compound; case; functional; remark; apparent carrier density from the size of the mean Hall coefficient at 295 K [×10²² cm⁻³]; Hall mobility at 295 K per nm of mean free path [cm²/(V s)]
filled skutterudite As₁₂LaOs₄; crystal structure from r2SCAN; HSE06 + Boltzmann transport with a constant mean free path; the same calculation in r2SCAN missed its lab check; 0.339; 5.50